Computed values

HSE06-D3//r²SCAN+rVV10 predicts that AlMe3 adsorbed on bare α-quartz SiO2(0001), closed by siloxane bridges (not dissociated, surface concentration 0.70E14 cm-2) (remark: not checked against measurements) has an energy of adsorption from one-half of an isolated hexamethyldialuminum molecule of -0.10 eV.

DFT-r2SCAN gives a Zn atom (bonded to 4 O; 3.50 Å from the defect) at an O vacancy (charge +2; the missing O was bonded to 3 Ga and 1 Zn; nearest metals Ga at 2.1 Å, Zn at 2.3 Å, Ga at 2.4 Å, Ga at 2.4 Å and Ga at 3.1 Å) in low-density amorphous InGaZnO4 (5.53 g/cm³) (remark: such values missed their lab check; a learned potential made the glass) a C_Q(⁶⁷Zn) of 20.2 MHz and a quadrupole asymmetry parameter η of 0.58.

r²SCAN on r²SCAN+rVV10 geometries predicts that the adsorbed product of the step O-Hf(NEt2)3* + H2O → O-Hf(NEt2)2(OH)* + HNEt2 (earlier: Hf(NEt2)4 binds at O-H and loses NEt2 as HNEt2) on (-111)-oriented monoclinic HfO2 after surface hydroxylation (2.3 × 10¹⁴ terminal and 2.3 × 10¹⁴ bridging OH groups/cm²) (surface coverage 0.76 nm⁻²) (remark: the product may have lower forms) has a change in vacuum level on adsorption (after minus before) of -0.66 eV.

PBEsol ΔSCF on r²SCAN+rVV10 geometries gives an Al atom (in CH3Al; bonded to C, and to 3 Ru of the surface) of reacted AlHMe2 (split into CH4Al (on Ru) and CH3 (on Ru)) on clean Ru(0001) (surface coverage 0.99 nm⁻²) (remark: not checked against measurements; other products may be lower) a core-level Al 2p3/2 binding-energy shift (relative to Al bonded to H and 2 C in gaseous AlHMe2, after adding the adsorbate-free surface's work function) of -2.32 eV.